Computed values

| formula | space group | case | method | remark | result |
|---|---|---|---|---|---|
| Ba2SrFe3O9 | P-3m1 | - | PBEsol+DMFT | - | maximum PM-phase persistent d-shell moment 3.823 Bohr magnetons; largest instantaneous d-electron local moment 3.977 Bohr magnetons |
| monoclinic Nb1 S5 Ta1 | C2 | - | PBEsol+DMFT | - | maximum PM-phase persistent d-shell moment 0.000 Bohr magnetons; largest instantaneous d-electron local moment 1.644 Bohr magnetons |
| rhombohedral Bi1 In1 Ni2 O6 | R3 | neutral Ni vacancy (site 1 of 2), 40-atom supercell | PBEsol+DMFT | - | maximum PM-phase persistent d-shell moment 0.780 Bohr magnetons; largest instantaneous d-electron local moment 1.439 Bohr magnetons |
| L12 Fe3Pt | - | substitutional Sb on the Pt site, site fraction 1/8 | PBEsol+DMFT | - | maximum PM-phase persistent d-shell moment 1.884 Bohr magnetons; largest instantaneous d-electron local moment 2.444 Bohr magnetons |
| SrRh2Zn2 | I4/mmm | (100) surface, 8.5 Å film | PBEsol+DMFT | - | maximum PM-phase persistent d-shell moment 0.077 Bohr magnetons; largest instantaneous d-electron local moment 1.033 Bohr magnetons; quasiparticle mass enhancement 1.123 |
| monoclinic O3 Si1 V1 | C2/c | (001)-oriented surface, 5.0 Å thick film | PBEsol+DMFT | not the ground state | maximum PM-phase persistent d-shell moment 2.914 Bohr magnetons; largest instantaneous d-electron local moment 3.004 Bohr magnetons |
| trigonal Ba3 Fe1 O9 Ta2 | P-3m1 | - | PBEsol+DMFT | - | maximum PM-phase persistent d-shell moment 3.839 Bohr magnetons; largest instantaneous d-electron local moment 3.865 Bohr magnetons |
| majindeite (Mg2Mo3O8) | - | - | PBEsol+DMFT | - | maximum PM-phase persistent d-shell moment 0.053 Bohr magnetons; largest instantaneous d-electron local moment 1.579 Bohr magnetons |
| tetragonal Au1 Co2 S4 | I41/amd | - | PBEsol+DMFT | - | maximum PM-phase persistent d-shell moment 0.058 Bohr magnetons; largest instantaneous d-electron local moment 1.318 Bohr magnetons |
| tetragonal Mn1 Ni5 P1 | P4/mmm | - | PBEsol+DMFT | - | maximum PM-phase persistent d-shell moment 3.643 Bohr magnetons; largest instantaneous d-electron local moment 3.784 Bohr magnetons |
| orthorhombic Mo4 Nb1 W2 | Fmmm | (100)-oriented surface, 4.7 Å thick film | PBEsol+DMFT | - | maximum PM-phase persistent d-shell moment 0.192 Bohr magnetons; largest instantaneous d-electron local moment 1.805 Bohr magnetons; quasiparticle mass enhancement 1.103 |
| hexagonal Ni2Ge (dinickel germanide) | P63/mmc | substitutional Cr on the Ge site, doped with 16.7% chromium | PBEsol+DMFT | - | maximum PM-phase persistent d-shell moment 3.669 Bohr magnetons; largest instantaneous d-electron local moment 3.880 Bohr magnetons |
| cubic Ba2 Cr1 O6 Zr1 | Fm-3m | - | PBEsol+DMFT | - | maximum PM-phase persistent d-shell moment 1.966 Bohr magnetons; largest instantaneous d-electron local moment 2.316 Bohr magnetons |
| cubic Fe3 Ge1 | Pm-3m | substitutional Pd on the Ge site, site fraction 1/8 | PBEsol+DMFT | - | maximum PM-phase persistent d-shell moment 1.752 Bohr magnetons; largest instantaneous d-electron local moment 2.311 Bohr magnetons |
| Co4Ni3 | P63/m | - | PBEsol+DMFT | - | maximum PM-phase persistent d-shell moment 0.885 Bohr magnetons; largest instantaneous d-electron local moment 1.643 Bohr magnetons |
| trigonal Fe4 Nb1 Ti1 | P-3m1 | (10-10)-oriented surface, 4.0 Å thick film | PBEsol+DMFT | - | maximum PM-phase persistent d-shell moment 1.522 Bohr magnetons; largest instantaneous d-electron local moment 2.263 Bohr magnetons; quasiparticle mass enhancement 2.340 |